{"formula": "gas-phase dissociative ionization e⁻ + CoEt(CO)3 → CoEt(CO)2 + CO⁺ + 2 e⁻", "xc": "PBE0-D3(BJ)//ωB97X-D3(BJ)", "remark": "not checked against measurements", "thermochemical reaction threshold ΔE(0 K) [eV]": 15.11}
{"formula": "the gas-phase dissociative electron attachment e⁻ + Pd(OH)2 → Pd(OH)⁻ + OH", "xc": "r2SCAN-D4//ωB97X-D3(BJ)", "remark": "not checked against measurements", "thermochemical reaction threshold ΔE(0 K) [eV]": 1.44}
{"formula": "gas-phase dissociative ionization e⁻ + Sn(SMe)4 → Sn(SMe)3 + SMe⁺ + 2 e⁻", "xc": "PBE0-D3(BJ)//ωB97X-D3(BJ)", "remark": "not checked against measurements", "thermochemical reaction threshold ΔE(0 K) [eV]": 11.84}
{"formula": "the gas-phase dissociative electron attachment e⁻ + AlCl2(OSiH3) → AlCl2 + SiH3O⁻", "xc": "B2GP-PLYP-D3(BJ)//ωB97X-D3(BJ)", "remark": "not checked against measurements", "thermochemical reaction threshold ΔE(0 K) [eV]": 2.55}
{"formula": "electron-impact cracking of O2CH gas to HCO⁺ + O + 2e⁻", "case": "parent molecule: the neutral radical of the formato ligand", "xc": "B2GP-PLYP-D3(BJ)//ωB97X-D3(BJ)", "remark": "not checked against measurements", "thermochemical reaction threshold ΔE(0 K) [eV]": 12.23}
{"formula": "the gas-phase ion-pair formation e⁻ + SnMeI3 → SnMeI2⁺ + I⁻ + e⁻", "xc": "CCSD(T)//ωB97X-D3(BJ)", "remark": "not checked against measurements", "thermochemical reaction threshold ΔE(0 K) [eV]": 6.82}
{"formula": "the gas-phase dissociative electron attachment e⁻ + Al(O2CH)2 → Al(O2CH) + O2CH⁻", "xc": "PBE0-D3(BJ)//ωB97X-D3(BJ)", "remark": "not checked against measurements", "thermochemical reaction threshold ΔE(0 K) [eV]": 0.50}
{"formula": "gas-phase ion-pair formation e⁻ + GeH2Et → GeHEt⁺ + H⁻ + e⁻", "xc": "B2GP-PLYP-D3(BJ)//ωB97X-D3(BJ)", "remark": "not checked against measurements", "thermochemical reaction threshold ΔE(0 K) [eV]": 9.95}
{"formula": "reaction ZnF(NH2)(g) + e⁻ → ZnF⁺(g) + NH2⁻(g) + e⁻", "xc": "ωB97M-V//ωB97X-D3(BJ)", "remark": "not checked against measurements", "thermochemical reaction threshold ΔE(0 K) [eV]": 12.24}
{"formula": "gas-phase dissociative electron attachment e⁻ + Si2 → Si⁻ + Si", "case": "parent molecule: disilicon", "xc": "ωB97M-V//ωB97X-D3(BJ)", "remark": "not checked against measurements", "thermochemical reaction threshold ΔE(0 K) [eV]": 2.05}
{"formula": "gas-phase ion-pair formation e⁻ + AlMe3(CO) → AlMe3⁻ + CO⁺ + e⁻", "xc": "B2GP-PLYP-D3(BJ)//ωB97X-D3(BJ)", "remark": "not checked against measurements", "thermochemical reaction threshold ΔE(0 K) [eV]": 14.43}
{"formula": "gas-phase dissociative electron attachment e⁻ + HfCp(NMe2)2 → HfCp(NMe2) + NMe2⁻", "xc": "r2SCAN-D4//ωB97X-D3(BJ)", "remark": "not checked against measurements", "thermochemical reaction threshold ΔE(0 K) [eV]": 3.51}